We ran DD-r2SCAN on a titanium-for-hafnium substitution (Ti_Hf) in ordered Hf₀.₅Zr₀.₅O₂ (Pc) (ordered alloy, lowest-energy configuration for each charge state) (remark: not checked against measurements) and found that its transition level above valence band (0/-1) is 4.02 eV, its pressure coefficient of the transition level's height above the valence band (0/-1) is 21 meV/GPa and its pressure coefficient of the transition level's depth below the conduction band (0/-1) is -7 meV/GPa.
We ran DD-RSH-CAM on Pd on Mo's site in 2H-MoS2 (P63/mmc) (remark: a less sure level; a lower state may be missing) and found that its zero phonon line (electron capture at charge 0) is 0.92 eV, its relaxation energy (electron capture at charge 0) is 0.14 eV, its mean phonon energy (electron capture at charge 0) is 25 meV, its lower bound on the Huang Rhys factor (electron capture at charge 0) is 5.5, its classical barrier to nonradiative capture (electron capture at charge 0) is 1.10 eV and its emission peak if radiative (electron capture at charge 0) is 0.78 eV.
We ran DFT-r2SCAN on an O atom (bonded to 1 In, 1 Ga and 2 Zn; 2.76 Å from the defect) at an O vacancy holding one H (charge +1; as H on metal; the missing O was bonded to 1 In, 1 Ga and 2 Zn; nearest metals Ga at 1.9 Å, Zn at 2.0 Å, Zn at 2.4 Å, In at 2.8 Å and Zn at 3.6 Å) in a-InGaZnO (In:Ga:Zn = 1:3:6) (remark: not checked against measurements; a learned potential made the glass; without the cell's charged background, about 0.2 eV higher per unit of positive charge; with the core hole its sign may differ) and found that its initial-state O 1s binding-energy shift (relative to its element's mean in the defect-free film) is 0.33 eV and its initial-state O 1s binding-energy shift (relative to the same atom without the defect) is 0.32 eV.
We ran DFT-r2SCAN on (103) cleavage of MoSi₂ (I4/mmm) (C11b structure, cleaved between layers 2.00 Å apart, both surfaces terminated by Mo and Si) (remark: r2SCAN probably overstates the clean faces' magnetism) and found that its traction (at a rigid opening of 0.15 Å) is 23.8 GPa, its traction (at a rigid opening of 0.3 Å) is 37.4 GPa, its traction (at a rigid opening of 0.45 Å) is 43.3 GPa, its traction (at a rigid opening of 0.53 Å) is 44.0 GPa, its traction (at a rigid opening of 0.6 Å) is 43.5 GPa and its traction (at a rigid opening of 0.8 Å) is 37.9 GPa.
We ran CCSD(T)//ωB97X-D3(BJ) on the gas-phase dissociation GaH(OiPr) → Ga(OiPr) + H (remark: not checked against measurements) and found that its bond dissociation energy at 0 K is 1.01 eV.
We ran transition-state theory on RPBE//r2SCAN+rVV10 on the reaction H* + H* → H2(g) (recombinative desorption) at neighbouring atoms of two dimers in one row (Si-H and Si-H) on Si(001)-(2×1):H at an in-plane strain of +3.0% (cell cross-section 2.51 nm² parallel to the surface) (remark: r2SCAN+rVV10 missed its lab check on barriers) and found that its log10 of the rate constant of crossing the barrier in s⁻¹ (400 °C) is -1.7, its log10 of the rate constant of crossing the barrier in s⁻¹ (600 °C) is 1.9, its log10 of the rate constant of crossing the barrier in s⁻¹ (800 °C) is 4.1 and its log10 of the rate constant of crossing the barrier in s⁻¹ (1000 °C) is 5.7.
When interstitial N in 3C-SiC (F-43m) (neutral, 1 unpaired electron, 1e20 defects/cm³) is calculated with PBEsol (partly with r2SCAN force constants) + T-matrix and Boltzmann transport (remark: the same calculation in r2SCAN missed its lab check; leaves out scattering by the defect's spin or reorientation; may not be converged in the phonon mesh; from a small supercell, whose images affect the defect strongly; rough, as its distortion may be an artifact of one k-point), the lattice thermal conductivity at 200 K is 272 W/(m K), the lattice thermal conductivity at 400 K is 156 W/(m K) and the lattice thermal conductivity at 600 K is 111 W/(m K).
When an In atom (with a share of the trapped electrons; neighbours O at 2.16, 2.17 and 2.17 Å; nearest metal In at 2.93 Å; 3.91 Å from the defect) at interstitial H (charge -1; as a hydroxyl; nearest metals Zn at 2.5 Å, Zn at 2.5 Å, Zn at 2.6 Å, In at 2.6 Å and In at 2.6 Å) in amorphous InZnO_x (In/Zn = 1/1) is calculated with HSE06 ΔSCF on r2SCAN geometries (remark: not checked against measurements; a learned potential made the glass; metals trap two of the electrons, and in HSE06 such forms are almost never as stable as charge +1; without the cell's charged background, about 0.2 eV higher per unit of positive charge), the core-level In 3d binding-energy shift (relative to its element's mean in the defect-free film) is -0.13 eV.
When an added Cu atom in a-Zn₂SiO₄ (in charge state +1, EF = (E_VBM + E_CBM)/2, averaged over the most favourable site per cell) is calculated with HSE06 on r2SCAN geometries (remark: not checked against measurements; a learned potential made the glass), the solution energy (against a free Cu atom) is -3.01 eV.
When t-KNbO₃(001) (space group P4mm) between VN(001) electrodes in short circuit (17 cation planes thick, ending in NbO2, rock-salt VN strained to fit the film, abrupt single-domain model) is calculated with r2SCAN+rVV10 (remark: not checked against measurements; carriers spilled into the film in r2SCAN+rVV10, so barriers and fields reflect a pinned band edge, not the interface), the out-of-plane zero-field polarization of the structure in the film's middle is 35.3 μC/cm².
When carbon in an interstitial position (Cᵢ) in monoclinic HfO₂ (P2₁/c) (charge -1, spin 1/2, about C1 symmetry, nucleus: Hf with 7 O at 2.05 to 2.24 Å, 4.79 Å from the atom with the most spin) is calculated with PBEsol on HSE06 geometries (remark: this charge is never the stable one; the isotropic part lacks core polarization), the isotropic ¹⁷⁷Hf hyperfine coupling a is 11.8 MHz and the axial ¹⁷⁷Hf hyperfine coupling b (A∥ = a + 2b) is 1.08 MHz.
We ran HSE06 + transition-state theory with a kT/h prefactor on O vacancy near the amorphous HfO₂/amorphous In₂O₃ interface (2.0 Å into the amorphous HfO2 from interface 1, total charge 0, reaction: the O vacancy + H2 → 2 H on its cations) (remark: one path at one site in one model; the H2 is bound to the site; more than one step, with one saddle converged; not checked against measurements) and found that its log10 of the zero-point-corrected reverse rate per second (at 125 °C) is -2.3 and its log10 of the zero-point-corrected reverse rate per second (at 400 °C) is 4.1.